First-principles data

MgSe8Zn7 [No. 216], Sr substitutional on Zn (SrZn), at the 4b lattice site of an ordered alloy, with 4 selenium neighbours averaging 2.47 Å from the site, atoms exchanged with the pure elemental phases by rev-vdW-DF2 with HSE06 band edges (remark: not converged with the cell's size; not checked against measurements) => formation energy with Fermi level in mid gap -1.17 eV, most stable charge with Fermi level in mid gap 0.00 e
ferroelectric LiO3Ta, Cd substitutional on Li (CdLi), using elemental reference phases for the atomic chemical potentials by r2SCAN with HSE06 band edges (remark: not checked against measurements) => formation energy with Fermi level in mid gap 2.06 eV, most stable charge with Fermi level in mid gap 1 e
luzonite Ga3AlAs4 [P-43m], Sr on Al's site, an ordered alloy, with the pure elements as reservoirs by r2SCAN with HSE06 band edges (remark: a lower state may be missing; not converged with the cell's size; not checked against measurements) => formation energy with Fermi level in mid gap 1.39 eV, most stable charge with Fermi level in mid gap -1 e
MgSe4Zn3 [No. 215], Sr substitutional on Mg (SrMg), atomically ordered alloy, each species in equilibrium with its pure elemental phase by rev-vdW-DF2 with HSE06 band edges (remark: not converged with the cell's size; not checked against measurements) => formation energy with Fermi level in mid gap 0.01 eV, most stable charge with Fermi level in mid gap 0.00 e